Computed values

Compound, System, Functional, Remark, Result
Ga-Zn-O in the amorphous phase (Ga:Zn at. ratio 1:1), "Zn atom (bonded to 5 O at 1.98 to 2.35 Å), melt-quench model no. 5, without defects", r2SCAN with semicore states, such values missed their lab check; a learned potential made the glass, electric quadrupole interaction constant C_Q(⁶⁷Zn) -23.1 MHz
In-Zn-O in the amorphous phase (In:Zn at. ratio 1:5), "Zn atom (bonded to 3 O; to 4 O without the defect; 2.11 Å from the defect) at an O vacancy (charge 0; the missing O was bonded to 1 In and 3 Zn; nearest metals Zn at 1.3 Å, Zn at 1.5 Å, Zn at 2.1 Å, In at 2.6 Å and In at 3.4 Å)", LAK on r2SCAN geometries, such values missed their lab check; a learned potential made the glass; includes a lasting rearrangement of the glass, electric quadrupole interaction constant C_Q(⁶⁷Zn) 35.2 MHz
a-InGaZnO (In:Ga:Zn = 1:3:6), "Zn atom (bonded to 5 O; 3.78 Å from the defect) at an O vacancy (charge +2; the missing O was bonded to 2 Ga and 1 Zn; nearest metals Ga at 1.8 Å, Zn at 1.9 Å, Ga at 2.7 Å, In at 3.1 Å and Zn at 3.1 Å)", r2SCAN, such values missed their lab check; a learned potential made the glass, electric quadrupole interaction constant C_Q(⁶⁷Zn) 5.8 MHz; ηQ 0.09
amorphous In-Ga-Zn oxide (In:Ga:Zn = 2:1:3), "Zn atom (bonded to 4 O at 1.93 to 1.99 Å), defect-free, quenched sample 4", r2SCAN with semicore states, such values missed their lab check; a learned potential made the glass, electric quadrupole interaction constant C_Q(⁶⁷Zn) -10.2 MHz
In-Zn-O in the amorphous phase (In:Zn at. ratio 1:2), "Zn atom (bonded to 5 O; 3.51 Å from the defect) at an O vacancy holding one H (charge -1; as H on metal; the missing O was bonded to 2 In and 2 Zn; nearest metals Zn at 1.9 Å, In at 1.9 Å, Zn at 2.4 Å, In at 2.6 Å and Zn at 3.0 Å)", r2SCAN, "such values missed their lab check; a learned potential made the glass; it may ionize in a larger cell; metals trap two of the electrons, and in HSE06 such forms are almost never as stable as charge +1", electric quadrupole interaction constant C_Q(⁶⁷Zn) -15.6 MHz; ηQ 0.64
amorphous Ga-Zn oxide (Ga:Zn = 1:2), "Zn atom (bonded to 4 O; 3.74 Å from the defect) at an O vacancy (charge 0; the missing O was bonded to 3 Ga; nearest metals Ga at 1.4 Å, Ga at 1.7 Å, Ga at 2.4 Å, Zn at 3.4 Å and Zn at 3.7 Å)", LAK on r2SCAN geometries, such values missed their lab check; a learned potential made the glass; includes a lasting rearrangement of the glass, electric quadrupole interaction constant C_Q(⁶⁷Zn) 11.3 MHz
a-InGaZnO (In:Ga:Zn = 2:1:2), "Zn atom (bonded to 4 O; 3.85 Å from the defect) at interstitial H (charge -1; as a hydroxyl; nearest metals In at 2.6 Å, In at 2.6 Å, Zn at 2.8 Å, In at 2.9 Å and Zn at 3.1 Å)", r2SCAN, "such values missed their lab check; a learned potential made the glass; it may ionize in a larger cell; metals trap two of the electrons, and in HSE06 such forms are almost never as stable as charge +1", electric quadrupole interaction constant C_Q(⁶⁷Zn) -24.2 MHz; ηQ 0.76
amorphous In-Zn oxide (In:Zn = 1:3), "Zn atom (bonded to 4 O; 3.56 Å from the defect) at an O vacancy holding one H (charge +1; as H on metal; the missing O was bonded to 2 In and 2 Zn; nearest metals Zn at 1.9 Å, Zn at 2.2 Å, In at 2.4 Å, In at 2.4 Å and Zn at 3.1 Å)", HSE06 on r2SCAN geometries, such values missed their lab check; a learned potential made the glass, electric quadrupole interaction constant C_Q(⁶⁷Zn) -18.4 MHz